Computed values

Cr₂ThGe₂ in I4/mmm; DFT (r2SCAN); states at Fermi level with spin-orbit coupling: 0.32 per eV per atom
IrKO₃ in Pn-3; DFT (r2SCAN); states at Fermi level with spin-orbit coupling: 0.42 per eV per atom; cohesive energy with spin-orbit coupling: 4.40 eV/atom
Mg2MoPt9 in P4/mmm; DFT (r2SCAN); states at Fermi level with spin-orbit coupling: 0.72 per eV per atom
Pd2TeSe2 in P21/m; DFT (r2SCAN); states at Fermi level with spin-orbit coupling: 0.47 per eV per atom